{"formula": "Ni2RhB", "sg": "Cmcm", "xc": "r2SCAN", "remark": "the magnetic order is undecided", "site magnetic moment (max.) [Bohr magnetons]": 0.21, "magnetisation μ0M [T]": 0.16, "unsigned degree of spin polarisation at EF [%]": 40, "energetic preference for ferromagnetism over the lowest-lying alternative ordering [meV per magnetic atom]": 2}
{"formula": "monoclinic Cr2(BO3)F3", "sg": "P2/c, #13", "xc": "r²SCAN+U", "transport spin polarization for the optimal current direction [%]": 0.0, "largest altermagnetic splitting between spin-up and spin-down bands [eV]": 0.00, "average AM spin splitting [eV]": 0.000, "altermagnetic (AM) stabilisation energy ΔE = min(E_non-AM) − min(EAM) [meV per magnetic atom]": -1.3}
{"formula": "C15 YNi2", "xc": "PBE", "elastic shear modulus [GPa]": 47.3, "Young's modulus E [GPa]": 125}
{"formula": "rhombohedral Ba2ThSnO6", "sg": "R-3, #148", "xc": "HSEsol", "theoretical smallest direct band-gap energy Eg,dir [eV]": 6.29, "theoretical Eg (with SOC) [eV]": 5.43, "density [g cm⁻³]": 7.62, "energy relative to competing phases [meV per atom]": 43}
{"formula": "hexagonal Ta3V2Ga3C", "sg": "P63/mcm, #193", "xc": "PBE", "density [g cm⁻³]": 11.17, "energy relative to competing phases [meV per atom]": -42, "E_coh [eV atom⁻¹]": 6.09, "total density of states (TDOS) at EF [per eV per atom]": 0.28}
{"formula": "rhombohedral AlGeTe", "sg": "R-3m, #166", "xc": "r²SCAN+rVV10", "formation energy per atom [eV atom⁻¹]": -0.33}
{"formula": "orthorhombic CaMgRh4B4", "sg": "F222, #22", "xc": "r2SCAN", "density [g cm⁻³]": 6.19, "energy relative to competing phases [meV per atom]": 56, "E_coh [eV atom⁻¹]": 5.59, "total density of states (TDOS) at EF [per eV per atom]": 0.13}
{"formula": "orthorhombic FrLiMgI4", "sg": "Ama2, #40", "xc": "r2SCAN", "formation energy per atom [eV atom⁻¹]": -1.42}
{"formula": "Ruddlesden–Popper Sr3Ti2O7", "sg": "I4/mmm", "xc": "PBE", "elastic shear modulus [GPa]": 82.9, "Young's modulus E [GPa]": 207}
{"formula": "rhombohedral Rb2YBiS4", "sg": "R-3m, #166", "xc": "r²SCAN+rVV10", "atomic volume [A^3/atom]": 27.6}
{"formula": "rhombohedral CuFe2O4", "sg": "R3m, #160", "xc": "r2SCAN", "atomic volume [A^3/atom]": 10.4}
{"formula": "tetragonal BaPd2As4", "sg": "I4/mmm, #139", "xc": "r2SCAN", "atomic volume [A^3/atom]": 23.7}